GGA-PBEsol gives Sc2IrAg (space group No. 123) an elastic-constant Debye temperature TD of 261.1 K. PBEsol+D3(BJ) predicts that TiSe (space group P63/mmc) (+0.5% uniaxial strain along [0001]) (remark: without LO-TO splitting) has a highest-frequency Γ mode without LO–TO splitting of 290 cm⁻¹. M06-SX gives WO3 (space group P21/c) (+3.6% shear strain between [001] and [010]) a computed minimum direct energy gap of 3.808 eV. Measurements on unstrained WO3 (monoclinic, P21/c) find a band gap of 2.8 eV. r2SCAN meta-GGA predicts that ScGaB2N4 (space group Cmmm) has a theoretical density of 4.727 g/cm³, an average nearest-neighbour interatomic distance of 1.983 Å, an a-axis lattice constant of 5.790 Å, a cell parameter along the b axis of 8.002 Å, a cell length c of 2.916 Å and an average B-site bond length (6 nearest neighbors) of 2.038 Å.